a-InGaZnO4 (cooling rate 3 K/ps), O vacancy (charge +1; the missing O was bonded to 1 In and 2 Ga; nearest metals Ga at 1.8 Å, Ga at 2.0 Å, In at 2.5 Å, In at 3.2 Å and Ga at 3.7 Å) / r2SCAN (remark: not checked against measurements; a learned potential made the glass; this form is never the stable one in HSE06) / standard deviation of the complete electron paramagnetic resonance line shape from hyperfine coupling to indium, gallium and hydrogen nuclei 46.1 mT / standard deviation of the complete electron paramagnetic resonance line shape from hyperfine coupling to all indium, gallium and hydrogen nuclei but the single largest contributor 22.3 mT / spin participation number divided by the number of atoms in the cell (N ≈ 170) 0.051